Computed values

Formula; Space group; Method; Average volume per atom [Å^3/atom]
Na8SrZnW2N8; P1; hybrid DFT (HSE06); 15.4
In₂Ta₃C₂; P3̄m1; DFT (r2SCAN); 15.6